crystal & symmetry & case & theory & result \\
\hline
BaCoRuO5 & P-1, No. 2 & - & r2SCAN+U & Pugh's ratio B/G 1.63; longitudinal acoustic velocity 5.18 km/s; transverse speed of sound 3.01 km/s; average sound velocity 3.34 km/s; θD 423 K; minimum phonon thermal conductivity 1.1 W/(m·K) \\
Mg3ZnO4 & Cm, No. 8 & - & DFT (r2SCAN) & Pugh's ratio B/G 2.71; longitudinal acoustic velocity 7.37 km/s; transverse speed of sound 3.66 km/s; average sound velocity 4.11 km/s; θD 538 K; minimum phonon thermal conductivity 1.6 W/(m·K) \\
C4H8N4O2 & P-1, No. 2 & - & r2SCAN+rVV10 & calculated smallest direct gap 4.06 eV \\
NaGdTeS & R3m, No. 160 & gadolinium-155 Mössbauer spectra & r2SCAN+rVV10 & Gd isomer shift relative to the SmPd3 source 0.53 mm/s; e²qQ for Gd 1.40 mm/s; principal component of the electric field gradient at the gadolinium site 3.17 ×10²¹ V/m²; asymmetry parameter η of the Gd EFG tensor 0.01 \\
ScRhGa & Pnma, No. 62 & - & DFT (r2SCAN) & principal component of the electric field gradient at the scandium site -1.93 ×10²¹ V/m²; asymmetry parameter η of the Sc EFG tensor 0.52; Sc quadrupolar coupling constant CQ (absolute value) 10.3 MHz; frequency of the uppermost Sc NQR line 2.14 MHz; principal component of the electric field gradient at the rhodium site 3.60 ×10²¹ V/m²; asymmetry parameter η of the Rh EFG tensor 0.50 \\
Rh4Sb3Te5 & R3, No. 146 & - & DFT (r2SCAN) & principal component of the electric field gradient at the antimony site 28.6 ×10²¹ V/m²; asymmetry parameter η of the Sb EFG tensor 0.08; Sb quadrupolar coupling constant CQ (absolute value) 376 MHz; frequency of the uppermost Sb NQR line 113 MHz \\
Na3Gd2(BO3)3 & Amm2 & - & DFT (r2SCAN) & mh* along a 1.4 m_e; effective hole mass along the crystallographic c axis 3.9 m_e; hole effective mass along b 7.3 m_e \\
Tl3CeBi3Se8 & R-3m, No. 166 & - & r2SCAN+rVV10 & Bi 6s orbital occupancy per atom 2.0; barycentre of the filled part of the Bi 6s band referenced to the valence band edge Ev -10.39 eV; Bi 6p orbital occupancy per atom 2.3; Se 4p orbital occupancy per atom 4.5; barycentre of the filled part of the Se 4p band referenced to the valence band edge Ev -2.24 eV \\
Y2Ga2Te & R-3m, No. 166 & - & DFT (r2SCAN) & Y 4d partial density of states at the Fermi level per eV per Y atom 0.28; Ga 4s partial density of states at the Fermi level per eV per Ga atom 0.006; Ga 4p partial density of states at the Fermi level per eV per Ga atom 0.071; Te 5s partial density of states at the Fermi level per eV per Te atom 0.001; Te 5p partial density of states at the Fermi level per eV per Te atom 0.050 \\
La2GaAl2Ge & P-6m2, No. 187 & - & DFT (r2SCAN) & cell volume per atom 24 Å3/atom \\
BaRhNbO6 & C2, No. 5 & - & DFT (r2SCAN) & Ba 5p orbital occupancy per atom 5.9; barycentre of the filled part of the Ba 5p band referenced to the valence band edge Ev -10.67 eV; Rh 4d orbital occupancy per atom 6.7; barycentre of the filled part of the Rh 4d band referenced to the valence band edge Ev -4.01 eV; Nb 4d orbital occupancy per atom 2.5; barycentre of the filled part of the Nb 4d band referenced to the valence band edge Ev -4.04 eV \\
MgHf3Pd4 & P4/mmm, No. 123 & - & DFT (r2SCAN) & CIELAB lightness L* 69; a* (CIELAB colour) 6; CIELAB b* (+ yellow, − blue) 9; C* (CIELAB color) 11 \\
C11H16BNO4 & P21 & - & r2SCAN+rVV10 shifted to the HSE06 gap & refractive index at 589 nm at 41° to the c axis 1.62; index of refraction along b at a wavelength of 589 nm 1.66; RI at 589 nm (vibration direction 43° from a) 1.77 \\
sodium tetrathiostannate & P-421c, No. 114 & - & DFT (r2SCAN) & principal component of the electric field gradient at the sodium site -0.83 ×10²¹ V/m²; asymmetry parameter η of the Na EFG tensor 0.52; Na quadrupolar coupling constant CQ (absolute value) 2.08 MHz; frequency of the uppermost Na NQR line 1.09 MHz; principal component of the electric field gradient at the tin site 2.97 ×10²¹ V/m²; asymmetry parameter η of the Sn EFG tensor 0.00 \\
C12H8BrF3N2O3 & P-1, No. 2 & - & r2SCAN+rVV10 & effective mass of electrons at an angle of 18° to [1−1−1] 11 m_e; me* at 17° from the (100) plane normal 25 m_e; effective mass of electrons at an angle of 17° to [01−1] 41 m_e \\
NbVW2 & Immm, No. 71 & - & DFT (r2SCAN) & intensity reflection coefficient at 450 nm 55 %; intensity reflection coefficient at 550 nm 57 %; intensity reflection coefficient at 633 nm 60 %; intensity reflection coefficient at 650 nm 61 % \\
BaSr3F8 & Pm-3m, No. 221 & - & DFT (r2SCAN) & K0 70 GPa \\
Rb2HgI2F2 & I4/mmm, No. 139 & - & hybrid DFT (HSE06) & calculated electronic band gap 3.1 eV \\
Na2DyWO4(PO4) & Ibca, No. 73 & - & r2SCAN shifted to the HSE06 gap & index of refraction for a-polarized light (589 nm) 1.71; index of refraction along b at a wavelength of 589 nm 1.75; refractive index nc at 589 nm 1.72 \\
Ca5Ni3 & I4/mcm & - & DFT (r2SCAN) & real part of the relative permittivity at 633 nm -6.2; imaginary permittivity ε″ at 633 nm 15 \\
Sr6RhPt2 & P-31m, No. 162 & - & DFT (r2SCAN) & Sr 4d partial density of states at the Fermi level per eV per Sr atom 0.42; Rh 4d partial density of states at the Fermi level per eV per Rh atom 0.16; Pt 5d partial density of states at the Fermi level per eV per Pt atom 0.048 \\
SrPuO2(TeO3)2 & C2/m & - & r2SCAN+rVV10 & energy above the convex hull 106 meV/atom; atomisation energy per atom 4.90 eV atom⁻¹; ρ_calc 6.21 g/cc; formation energy per atom including spin-orbit coupling -2.134 eV atom⁻¹ \\
SiH2 & P21/m, No. 11 & - & r2SCAN+rVV10 shifted to the HSE06 gap & RI at 589 nm (vibration direction 34° from a) 1.89; refractive index at 589 nm at 41° to the c axis 2.04; index of refraction along b at a wavelength of 589 nm 2.05 \\
LaMg4Rh2 & P42/mnm, No. 136 & - & DFT (r2SCAN) & energy width ΔE of the hyperbolic window 0.00 eV; average interband ε₂ between 800 and 2500 nm 50 \\